{"compound": "a Ga vacancy near the interface of SiO2 on GaN(1-100)", "system": "0.6 Å into the GaN from interface 2, at a site bonded to 3 N + 1 O", "method": "DFT-r2SCAN", "remark": "one site in one model; a nearby site is lower; a lower state of another sort isn't counted; includes a wider rearrangement of the stack; not converged with the cell's size; the same calculation in HSE06 missed its lab check", "U_eff (q = -1) [eV]": -0.60, "U_eff (q = -2) [eV]": 0.04}
{"compound": "a-In-Ga-Zn-O (In:Ga:Zn = 1:1:2) containing an O_i defect", "system": "where, in charge state 0, a peroxide bond joins an O lying 1.97 and 2.05 Å from two Ga atoms to an O lying 1.92 Å from Ga and 1.95 Å from Zn", "method": "DFT-HSE06", "remark": "a learned potential made the glass; not checked against measurements, and a related check on crystals missed; a single hole may be bound too weakly; one site in one model; includes a lasting rearrangement of the glass; a lower form of another sort isn't counted", "effective electron correlation energy (U) [eV]": -1.18}
{"compound": "interstitial H near the Al2O3/Ge(001) interface", "system": "0.7 Å into the amorphous Al2O3 from interface 1, the upper (001) face of Ge against Al2O3, bonded to 1 O at charge +1, bonded to 1 O at charge -1", "method": "HISS", "remark": "one site in one model; includes a wider rearrangement of the stack; the H stays a proton, with its electrons on the stack's own atoms; its depth differs with its charge; the same calculation in HSE06 missed its lab check", "U_eff (q = 0) [eV]": -3.34}
{"compound": "O interstitial in an amorphous In-Zn mixed oxide (In:Zn = 2:1 by moles of metal)", "system": "at a site where it rests at charge 0 as a peroxide ion, with O bonded to In at 2.16 Å, In at 2.36 Å, In at 2.43 Å, In at 2.57 Å, and O bonded to In at 2.20 Å, In at 2.31 Å", "method": "HSE06 (relaxed in HSE06)", "remark": "a learned potential made the glass; not checked against measurements, and a related check on crystals missed; one site in one model; includes a lasting rearrangement of the glass; a lower form of another sort isn't counted", "effective electron correlation energy (U) [eV]": -0.95}
{"compound": "near-interface V_O in the nitrided-SiO2-on-Si(001) system", "system": "d = 1.1 Å from interface 1 into a-SiO2, local coordination 2 × Si", "method": "TASK", "remark": "one site in one model; the same calculation in HSE06 missed its lab check", "U_eff (q = +1) [eV]": -2.26}
{"compound": "an Al vacancy near the interface of SiO2 on the polar faces of Al0.25Ga0.75N", "system": "5.8 Å into the Al0.25Ga0.75N from interface 1, the metal face, (0001), of Al0.25Ga0.75N against SiO2, at a site bonded to 4 N", "method": "HISS", "remark": "one site in one model; the defect moves or rebonds away from this site; not converged with the cell's size; an unsure charge correction; the same calculation in HSE06 missed its lab check", "U_eff (q = +3) [eV]": 0.94}
{"compound": "Zn on Si's site near the interface of amorphous SiO2 on amorphous InGaZnO4", "system": "2.3 Å into the amorphous SiO2 from interface 1, at a site bonded to 4 O", "method": "DFT-HSE06", "remark": "one site in one model; includes a wider rearrangement of the stack; involves a charge at which the stack's own anions bond to each other; not converged with the cell's size; this method missed its lab check", "U_eff (q = +1) [eV]": 0.50, "U_eff (q = 0) [eV]": 1.00, "U_eff (q = -1) [eV]": 0.35}
{"compound": "interstitial carbon close to the interface of nitridated SiO2 on the polar faces of 4H-SiC", "system": "0.6 Å into the amorphous SiO2 from interface 2, the C face, (000-1), of 4H-SiC against nitrided SiO2, bonded to 1 C + 3 Si at charge +2, bonded to 1 C + 2 Si at charge -4", "method": "HISS", "remark": "one site in one model; includes a wider rearrangement of the stack; its rebonding leaves an atom further out short of a bond; the defect moves or rebonds away from this site; not converged with the cell's size; the same calculation in HSE06 missed its lab check", "U_eff (q = -2) [eV]": -0.36, "U_eff (q = -3) [eV]": 1.06}
{"compound": "oxygen vacancy near the a-Y2O3/a-SiO2 interface", "system": "d = 1.3 Å from interface 1 into a-Y2O3, local coordination 4 × Y", "method": "DFT-HSE06", "remark": "one site in one model; not converged with the cell's size; a lower structure may be missing; this method missed its lab check", "U_eff (q = +1) [eV]": 0.47}
{"compound": "interstitial O near the interface of orthorhombic Hf0.5Zr0.5O2(100) on amorphous SiO2", "system": "1.0 Å into the amorphous SiO2 from interface 2, bonded to 1 O at charge +2, bonded to 1 Hf + 1 Si at charge -2", "method": "TASK", "remark": "one site in one model; includes a wider rearrangement of the stack; the defect moves or rebonds away from this site; its depth differs with its charge; the same calculation in HSE06 missed its lab check", "U_eff (q = +1) [eV]": -0.54, "U_eff (q = 0) [eV]": 0.39, "U_eff (q = -1) [eV]": -1.96}
{"compound": "interstitial N near the interface of SiO2 on Si3N4", "system": "1.1 Å into the amorphous SiO2 from interface 2, bonded to 1 N + 1 Si at charge +1, bonded to 3 Si at charge -3", "method": "DFT-HSE06", "remark": "one site in one model; its depth differs with its charge; this method missed its lab check", "U_eff (q = 0) [eV]": -0.27}
{"compound": "single oxygen vacancy near the interface between (100)-oriented orthorhombic Hf0.5Zr0.5O2 and the amorphous Al2O3 beneath it", "system": "2.1 Å into orthorhombic Hf0.5Zr0.5O2 from interface 2, site bonded to 1 Hf + 2 Zr", "method": "TASK", "remark": "one site in one model; the same calculation in HSE06 missed its lab check", "U_eff (q = +1) [eV]": 0.59, "U_eff (q = 0) [eV]": 1.16, "U_eff (q = -1) [eV]": -0.03}
{"compound": "O vacancy close to the GaN(0001)/Al2SiO5 interface", "system": "at 5.0 Å from interface 1 into amorphous Al2SiO5 (GaN (0001), Ga face, against Al2SiO5), site bonded to 2 Al plus 1 Si", "method": "TASK", "remark": "one site in one model; not converged with the cell's size; a lower structure may be missing; the same calculation in HSE06 missed its lab check", "U_eff (q = +1) [eV]": -1.39}
{"compound": "oxygen vacancy near the interface between HfO2 and In-terminated InP(001)", "system": "2.1 Å into the amorphous HfO2 from interface 1, the upper cation-terminated (001) face of InP against HfO2, at a site bonded to 3 Hf", "method": "HISS", "remark": "one site in one model; includes a wider rearrangement of the stack; the carrier is trapped on other atoms nearby; not converged with the cell's size; a lower structure may be missing; the same calculation in HSE06 missed its lab check", "U_eff (q = +1) [eV]": -3.98}
{"compound": "substitutional Si on an Al site near the amorphous Al2O3/amorphous SiO2 interface", "system": "d = 4.9 Å from interface 2 into a-Al2O3, local coordination 5 × O", "method": "DFT-HSE06", "remark": "one site in one model; includes a wider rearrangement of the stack; involves a charge at which the stack's own anions bond to each other; this method missed its lab check", "U_eff (q = +2) [eV]": -0.37}
{"compound": "V_Si near the Si2N2O/Si(001) interface", "system": "0.9 Å into Si from interface 1, site bonded to 2 N and 2 Si", "method": "DFT-HSE06", "remark": "one site in one model; a nearby site is lower; a lower state of another sort isn't counted; includes a wider rearrangement of the stack; the carrier is trapped on other atoms nearby; its rebonding leaves an atom further out short of a bond; this method missed its lab check", "U_eff (q = +1) [eV]": 0.25, "U_eff (q = 0) [eV]": 0.53, "U_eff (q = -1) [eV]": 0.26}
{"compound": "substitutional N on an O site near the amorphous HfO2/amorphous InGa3Zn2O8 interface", "system": "0.1 Å from interface 1 in a-InGa3Zn2O8, coordinated by 2 Hf and 1 In", "method": "TASK", "remark": "one site in one model; includes a wider rearrangement of the stack; not converged with the cell's size; its depth differs with its charge; the same calculation in HSE06 missed its lab check", "U_eff (q = +2) [eV]": 0.35, "U_eff (q = +1) [eV]": -0.12, "U_eff (q = 0) [eV]": -1.20}
{"compound": "a C dangling bond (backed by three C) near the interface of SiO2 on diamond(111)", "system": "0.9 Å into the diamond from interface 2", "method": "DFT-r2SCAN", "remark": "one site in one model; the same calculation in HSE06 failed its lab check on Si and SiC", "U_eff (q = 0) [eV]": 3.06}
{"compound": "interstitial H in the near-interface region of a pseudomorphic In0.5Ga0.5As/InP(001) heterostructure", "system": "3.1 Å from interface 1 on the In0.5Ga0.5As side, binds 1 As when charged +1 and 1 Ga when charged -1", "method": "DFT-HSE06", "remark": "one site in one model; this method missed its lab check", "U_eff (q = 0) [eV]": -0.72}
{"compound": "interstitial H near the Al2O3/Si(001) interface", "system": "1.0 Å on the a-Al2O3 side of interface 2, the lower (001) face of Si, +1 state bonded to 1 O, -1 state bonded to 1 Si", "method": "HISS", "remark": "one site in one model; its rebonding leaves an atom further out short of a bond; its depth differs with its charge; the same calculation in HSE06 missed its lab check", "U_eff (q = 0) [eV]": -2.57}
{"compound": "O_i in a melt-quenched a-InGaZnO4 model, dT/dt = -270 K/ps during the quench", "system": "at a site where it rests at charge 0 as a peroxide ion, with O bonded to Zn at 2.00 Å, In at 2.09 Å, and O bonded to In at 2.12 Å, Zn at 2.27 Å, Zn at 2.32 Å", "method": "DFT-HSE06", "remark": "a learned potential made the glass; not checked against measurements, and a related check on crystals missed; a single hole may be bound too weakly; one site in one model; includes a lasting rearrangement of the glass", "effective electron correlation energy (U) [eV]": 0.14}
{"compound": "Ge vacancy near the interface in a HfO2/SiO2/Si0.5Ge0.5(001) stack, Si0.5Ge0.5 strained to Si", "system": "site 1.7 Å inside Si0.5Ge0.5 from interface 1, where the upper (001) face of Si0.5Ge0.5 meets SiO2, with 4 Si nearest neighbours", "method": "HISS", "remark": "one site in one model; a nearby site is lower; a lower state of another sort isn't counted; includes a wider rearrangement of the stack; not converged with the cell's size; the same calculation in HSE06 missed its lab check", "U_eff (q = -1) [eV]": 0.59}
{"compound": "Si on Hf's site near the interface of monoclinic HfO2(001) on amorphous SiO2", "system": "d = 1.3 Å from interface 1 into the monoclinic HfO2 layer, site with 7 O nearest neighbours", "method": "DFT-r2SCAN", "remark": "one site in one model; the same calculation in HSE06 missed its lab check", "U_eff (q = 0) [eV]": 4.23, "U_eff (q = -1) [eV]": -0.53}
{"compound": "substitutional Cu on an Ga site near the amorphous Al2O3/amorphous InGa3Zn2O8 interface", "system": "d = 0.4 Å from interface 1 into a-InGa3Zn2O8, local coordination 4 × O", "method": "DFT-HSE06", "remark": "one site in one model; includes a wider rearrangement of the stack; not converged with the cell's size; its depth differs with its charge", "U_eff (q = +2) [eV]": 1.14, "U_eff (q = +1) [eV]": -0.93}
{"compound": "Si vacancy near the relaxed Si0.5Ge0.5(001)/SiO2 interface", "system": "0.8 Å into the Si0.5Ge0.5 from interface 2, at a site bonded to 1 Ge + 2 O + 1 Si", "method": "DFT-HSE06", "remark": "one site in one model; the defect moves or rebonds away from this site; this method missed its lab check", "U_eff (q = -1) [eV]": 0.35}
{"compound": "substitutional Ga on an Hf site near the amorphous HfO2/amorphous In3GaZn2O8 interface", "system": "d = 1.2 Å from interface 2 into a-HfO2, local coordination 6 × O", "method": "HISS", "remark": "one site in one model; involves a charge at which the stack's own anions bond to each other; the same calculation in HSE06 missed its lab check", "U_eff (q = 0) [eV]": -1.01}
{"compound": "S vacancy near the a-HfO2/monolayer-MoS2 interface", "system": "1.5 Å from interface 1 on the monolayer MoS2 side, 3-fold Mo-coordinated site", "method": "TASK", "remark": "one site in one model; a nearby site is lower; a lower state of another sort isn't counted; a broken-symmetry spin state; the same calculation in HSE06 missed its lab check", "U_eff (q = 0) [eV]": 1.27, "U_eff (q = -1) [eV]": 0.55}
{"compound": "O interstitial in an amorphous In-Ga mixed oxide (In:Ga = 1:1 by moles of metal)", "system": "site whose relaxed q = 0 state is a peroxy group, bonds in Å: first O to Ga 1.91 and In 2.38, second O to In 2.12 and 2.13", "method": "DFT-HSE06", "remark": "a learned potential made the glass; not checked against measurements, and a related check on crystals missed; a single hole may be bound too weakly; one site in one model", "effective electron correlation energy (U) [eV]": -0.78}
{"compound": "In vacancy near the In-terminated InAs(001)/HfO2 interface", "system": "6.7 Å into the InAs from interface 2, the lower cation-terminated (001) face of InAs against HfO2, at a site bonded to 4 As", "method": "TASK", "remark": "one site in one model; a broken-symmetry spin state; the same calculation in HSE06 missed its lab check", "U_eff (q = -2) [eV]": 0.40}
{"compound": "V_O defect in the vicinity of the interface between a-Al2O3 and the (11-20) surface of ZnO", "system": "d = 5.3 Å from interface 1 into a-Al2O3, local coordination 3 × Al", "method": "DFT-HSE06", "remark": "one site in one model; includes a wider rearrangement of the stack; not converged with the cell's size; a lower structure may be missing; this method missed its lab check", "U_eff (q = +1) [eV]": -1.83}
{"compound": "a W vacancy near the interface of h-BN on monolayer WSe2", "system": "3.2 Å into the monolayer WSe2 from interface 2, at a site bonded to 6 Se", "method": "TASK", "remark": "one site in one model; includes a wider rearrangement of the stack; the carrier is trapped on other atoms nearby; not converged with the cell's size; the same calculation in HSE06 missed its lab check", "U_eff (q = 0) [eV]": 0.88, "U_eff (q = -1) [eV]": 0.65, "U_eff (q = -2) [eV]": 0.83}
{"compound": "substitutional N on the O site near the interface of Al2O3 on Al0.25Ga0.75N(0001)", "system": "a-Al2O3 on Ga-face Al0.25Ga0.75N(0001), interface 1, 1.0 Å into the a-Al2O3, 2 Al + 1 Ga neighbours", "method": "HISS", "remark": "one site in one model; includes a wider rearrangement of the stack; not converged with the cell's size; the same calculation in HSE06 missed its lab check", "U_eff (q = +1) [eV]": -0.82}